compound; symmetry; system; method; volume change [%]
TaP; P6_3/mmc, No. 194; at p = 7.5 GPa; DFT-PBE; -3.489
FePt3; P4/mmm, No. 123; at p = 3 GPa; DFT-PBEsol; -1.105
AgCuGa2Se4; I-4, No. 82; at p = 3 GPa; DFT-PBEsol; -3.992
CsTlNb2O7; P4/mmm, No. 123; at p = 2 GPa; DFT-PBEsol; -2.587
Ba2AlTaSe6; P4/mmm, No. 123; at p = 2 GPa; DFT-PBE; -3.264
RuFe2Ni; P4/mmm; at 20 GPa; DFT-PBE; -9.898
ordered GaSe0.125S0.875; P3m1, No. 156; at p = 1 GPa; PBE+D3(BJ); -2.816
ordered In0.5Ga0.5Se0.5Te0.5; P-6m2, No. 187; at p = 4 GPa; PBE+D3(BJ); -9.692
MoReS6; P4/m, No. 83; at p = 4 GPa; DFT-PBEsol; -2.939
InCuH2O2; P-4m2, No. 115; at p = 8 GPa; DFT-PBE; -9.911
CuZnSn2O6; R3, No. 146; at p = 8 GPa; DFT-PBE; -4.892
SnSi4C3Ge2; R3m; at 1.5 GPa; DFT-PBEsol; -1.271
Pb2Si4C3Ge3; P3m1, No. 156; at p = 1 GPa; rev-vdW-DF2; -1.392
ordered In0.5Ga0.5P0.5As0.5; P3m1, No. 156; at p = 3 GPa; DFT-PBEsol; -4.134
La2PbHfO6; R-3, No. 148; at p = 1.5 GPa; DFT-r2SCAN; -1.569
PbZnTe2; I4/mcm, No. 140; at p = 3 GPa; DFT-PBEsol; -5.363
NbWO5; I4mm, No. 107; at p = 4 GPa; DFT-PBE; -2.925
GePbCSn; P3m1, No. 156; at p = 1 GPa; rev-vdW-DF2; -1.862
Ti2V2AlN3; P6_3mc, No. 186; at p = 8 GPa; DFT-PBE; -3.509
ordered Ge0.5Si2Sn0.5C2; P3m1, No. 156; at p = 4 GPa; rev-vdW-DF2; -4.069
TaSbO5; I4mm, No. 107; at p = 4 GPa; DFT-r2SCAN; -2.949
Cs2Zn3N2Se; P6/mmm, No. 191; at p = 3 GPa; DFT-PBE; -11.31
ordered InSb0.5As0.5; P-4m2, No. 115; at p = 6 GPa; DFT-PBE; -10.44
CuGaSSe; Cc, No. 9; at p = 8 GPa; DFT-PBEsol; -8.016
WAsI; P-6m2, No. 187; at p = 1 GPa; PBE+D3(BJ); -1.216
SnWSeTe3; P3m1; at 1 GPa; rev-vdW-DF2; -2.747
ScInO3; P6_3/mmc, No. 194; at p = 3 GPa; DFT-PBEsol; -1.741
Ti2NbAlC2; P3m1; at 12 GPa; DFT-PBE; -6.045
ordered In0.6Ga0.4P0.4As0.6; R3m, No. 160; at p = 3 GPa; DFT-r2SCAN; -4.038
ZrC; P6_3/mmc, No. 194; at p = 10 GPa; DFT-r2SCAN; -3.991
MoB2; P6_3/mmc, No. 194; at p = 4 GPa; DFT-PBEsol; -1.241
La4InSnSi4; P4/m, No. 83; at p = 4.5 GPa; DFT-PBE; -6.510